We ran DFT-HSE06 on an orthorhombic Ag₂Au₂AsF(010) slab (Fdd2) (3.6 Å thin film) and found that its theoretical smallest direct gap is 2.034 eV. When a neutral gallium vacancy defect (Vac_{Ga}) (site 6 of 6) in monoclinic Ga₆Al₂NP₇ (Pm) (32 atoms per supercell, pure elements as reference) is calculated with BLYP (remark: doubtful: it includes the strain energy of another functional's geometry), the defect formation enthalpy ΔHf is 3.78 eV. When rhombohedral Mg₂InN (R3̄m) is calculated with DFT-r2SCAN (remark: doubtful), the density of electronic states g(E) within roughly 0.4 eV on either side of the Fermi level is 0.211 states/eV per atom. We ran PET-OMat-S (machine-learned potential) on SrZnGe (P-6m2) and found that its B0 is 43 GPa.